Within MS1, RhPt2Bi4 (space group C2/m) (remark: doubtful: it includes the strain energy of another functional's geometry) is found to have an E<sub>form</sub> of -0.3 eV atom⁻¹.
Within DFT (r2SCAN), hexagonal MoPt<sub>3</sub> (space group P6<sub>3</sub>/mmc, hexagonal) is found to have an E<sub>form</sub> of -0.3 eV atom⁻¹.
tetragonal Pt<sub>2</sub>NiAg (space group P4/mmm, tetragonal) was studied in r²SCAN-L (remark: doubtful: it includes the strain energy of another functional's geometry), where its E<sub>form</sub> equals 0.0 eV atom⁻¹.
Within DFT-PBEsol, orthorhombic LaLu<sub>2</sub>NiAl<sub>3</sub>Ge<sub>2</sub> (space group Amm2, orthorhombic) is found to have an E<sub>form</sub> of -0.7 eV atom⁻¹.
Within rVV10, orthorhombic In<sub>4</sub>GaAs<sub>2</sub>Sb<sub>3</sub> (space group Imm2, orthorhombic) (remark: doubtful: it includes the strain energy of another functional's geometry) is found to have an E<sub>form</sub> of -0.1 eV atom⁻¹.
Within rev-vdW-DF2, Bi2Sb2S3Te3 (space group Pm) is found to have an E<sub>form</sub> of -0.3 eV atom⁻¹.
monoclinic CuBiO<sub>2</sub> (space group C2/m, monoclinic) was studied in AM05 (remark: doubtful: it includes the strain energy of another functional's geometry), where its E<sub>form</sub> equals -0.7 eV atom⁻¹.
tetragonal SrCuNiP<sub>2</sub> (space group I-4m2, tetragonal) was studied in DFT (r2SCAN), where its E<sub>form</sub> equals -0.7 eV atom⁻¹.
triclinic MnCrFe<sub>4</sub>Pt<sub>2</sub>Pd<sub>4</sub> (space group P-1, triclinic) was studied in DFT (r2SCAN) (remark: doubtful: it includes the strain energy of another functional's geometry), where its E<sub>form</sub> equals -0.2 eV atom⁻¹.
cubic MgZrIrIn (space group F-43m, cubic) was studied in DFT (LDA) (remark: doubtful: it includes the strain energy of another functional's geometry), where its E<sub>form</sub> equals -0.5 eV atom⁻¹.
Within hybrid DFT (HSE06), monoclinic Ba<sub>5</sub>CaO<sub>6</sub> (space group C2/m, monoclinic) (remark: doubtful: two programs disagree under PBEsol) is found to have an E<sub>form</sub> of -2.6 eV atom⁻¹.
Within DFT-PBEsol, K2N2F (space group C2/m) is found to have an E<sub>form</sub> of -1.2 eV atom⁻¹.
trigonal Nb<sub>4</sub>SeS<sub>7</sub> (space group P3m1, trigonal) was studied in r²SCAN+rVV10, where its E<sub>form</sub> equals -1.2 eV atom⁻¹.
hexagonal HfZrB<sub>4</sub> (space group P6/mmm, hexagonal) was studied in r²SCAN+SOC (remark: doubtful: it includes the strain energy of another functional's geometry), where its E<sub>form</sub> equals -1.1 eV atom⁻¹.
Within MS-PBEl, tetragonal HfPdZn<sub>4</sub> (space group P4/mmm, tetragonal) (remark: doubtful: it includes the strain energy of another functional's geometry) is found to have an E<sub>form</sub> of -0.3 eV atom⁻¹.
A sheet of Mo2SeTe3 (space group Cm) (1 layer) was studied in r²SCAN+rVV10, where its E<sub>form</sub> equals -0.3 eV atom⁻¹.